Calculated properties

CrAs2 [Cmc21], (010) surface, 5.7 Å film by r²SCAN (remark: doubtful: the cells may be in different spin or electronic states, so their differences needn't come from the stated change) → γ_surf 0.20 J m-2
Al1 In1 Zr2 [No. 119], (1 0 0) surface, 4.1 Å thin film by PET-OMat-S (machine-learned potential) → γ_surf 1.41 J m-2
RbAgO2 [C2/c], (100) surface, 9.8 Å film by HSE06 → γ_surf 0.46 J m-2
C3 Ge1 Si3 Sn1 [No. 38], (0 1 0) surface, 13.8 Å thin film by HSE06 (remark: doubtful: it includes the strain energy of another functional's geometry) → γ_surf 1.58 J m-2
As4 Be1 Sn2 Zn1 [No. 82], (1 0 0) surface, 5.7 Å thin film by r²SCAN+SOC (remark: doubtful: it includes the strain energy of another functional's geometry) → γ_surf 0.84 J m-2
TaNi3 [R-3m], (0001) surface, 12.8 Å film by optB88-vdW (remark: doubtful: it includes the strain energy of another functional's geometry) → γ_surf 2.55 J m-2
Ruddlesden-Popper Ba2SnO4 [I4/mmm], (100) surface, 6.2 Å film by PBEsol → γ_surf 0.95 J m-2
Ge1 Ni1 Zr1 [No. 62], (1 0 0) surface, 13.0 Å thin film by PBEsol → γ_surf 2.39 J m-2
Ag1 F4 Mg1 [No. 14], (0 0 1) surface, 13.5 Å thin film by HSE06 (remark: doubtful: it includes the strain energy of another functional's geometry) → γ_surf 0.45 J m-2
CsGaCl3 [P-1], (010) surface, 19.9 Å film by r²SCAN (remark: doubtful: it includes the strain energy of another functional's geometry) → γ_surf 0.12 J m-2
S2 Te1 Zn3 [No. 156], (11-20) surface, 4.0 Å thin film by PET-OMAD-S+D3(BJ) (machine-learned potential) → γ_surf 0.52 J m-2
La4AgIn [P4/mmm], (110) surface, 11.1 Å film by PBEsol → γ_surf 0.81 J m-2
Al1 Mg4 Sc5 [No. 123], (1 1 0) surface, 7.4 Å thin film by PBEsol → γ_surf 1.23 J m-2
O4 Ti1 W1 [No. 18], (1 0 0) surface, 9.3 Å thin film by LDA (remark: doubtful: it includes the strain energy of another functional's geometry) → γ_surf 1.62 J m-2
SrZrPI [R3m], (11-20) surface, 8.1 Å film by r²SCAN → γ_surf 0.62 J m-2
Cu1 Ni5 [No. 123], (1 1 0) surface, 6.9 Å thin film by SevenNet-0 (machine-learned potential) → γ_surf 1.78 J m-2
HfNb4N5 [I4/m], (100) surface, 3.5 Å film by SevenNet-l3i5 (machine-learned potential) → γ_surf 1.41 J m-2
Cu1 Ga4 Ir2 Sr1 [No. 166], (11-20) surface, 4.2 Å thin film by vdW-DF-cx (remark: doubtful: it includes the strain energy of another functional's geometry) → γ_surf 1.29 J m-2
SrCu2As2 [P4/nmm], (100) surface, 8.5 Å film by HSE06 (remark: doubtful: it includes the strain energy of another functional's geometry) → γ_surf 0.81 J m-2
Cs1 Po1 [No. 194], (11-20) surface, 12.4 Å thin film by HSE06 (remark: doubtful: it includes the strain energy of another functional's geometry) → γ_surf 0.19 J m-2
Al4 Ta1 Ti1 [No. 63], (0 1 0) surface, 6.1 Å thin film by r²SCAN+SOC → γ_surf 1.90 J m-2
Cd1 Mg1 S1 Te1 [No. 160], (11-20) surface, 8.6 Å thin film by r²SCAN → γ_surf 0.31 J m-2
Br1 F2 Rb1 [No. 166], (11-20) surface, 4.6 Å thin film by r²SCAN+D3(BJ) → γ_surf 0.19 J m-2
Bi3 S6 Sc1 [No. 11], (0 1 0) surface, 7.7 Å thin film by HSEsol+SOC (remark: doubtful: it includes the strain energy of another functional's geometry) → γ_surf 0.35 J m-2